First-principles data

Task: estimate the PBEsol result for V(Sn)× in Fe₃Sn (Fm3̄m) (32-atom supercell).
Answer: mean density of states in a window of roughly ±0.4 eV centred on EF 0.765 states/eV per atom, spin polarization near EF -26.38 %, total spin moment per cell 54.38 μ_B and highest spin moment of any atom 2.654 μ_B

Task: estimate the revTPSS result for C(B) in yttrium hexaboride (Pm3̄m) (C doping level: 4.17%).
Answer: mean density of states in a window of roughly ±0.4 eV centred on EF 0.127 states/eV per atom